Computed values

DFT-r2SCAN gives Zr$_3$Sc [#44] a width of hyperbolic range of 0.00 eV and a mean interband ε2 from 800 to 2500 nm of 44. r2SCAN+rVV10 gives Bi$_2$Ba$_3$ [#122] an energy of formation of -1.18 eV per atom. DFT-r2SCAN gives HfTiCSe [P63mc] a plasma frequency of 2.78 eV, a rms Fermi velocity of 4.26 ×10⁵ m/s, a resistivity times mean free path of 32.2 ×10⁻¹⁶ Ω m², a lowest plasma frequency of 2.44 eV, a highest plasma frequency of 2.94 eV and a resistivity times mean free path along best axis of 27.9 ×10⁻¹⁶ Ω m². r2SCAN+rVV10 gives IrCs$_2$O$_2$Cl$_4$ [#139] a nearest neighbours (Ir–O) of 1.79 Å, a nearest neighbours (Ir–Cl) of 2.37 Å and a nearest neighbours (Cs–Cl) of 3.53 Å.